Computed values

[r²SCAN] amorphous InGaZnO4, O atom (bonded to 2 Ga and 1 Zn; 3.88 Å from the defect) at an O vacancy holding one H (charge -1; as H on metal; the missing O was bonded to 2 In and 1 Zn; nearest metals In at 2.0 Å, In at 2.1 Å, Zn at 2.4 Å, Ga at 2.8 Å and Ga at 2.9 Å) (remark: such values missed their lab check; a learned potential made the glass; metals trap two of the electrons, and in HSE06 such forms are almost never as stable as charge +1): quadrupole coupling C_Q of ¹⁷O = 4.14 MHz, field-gradient asymmetry η = 0.26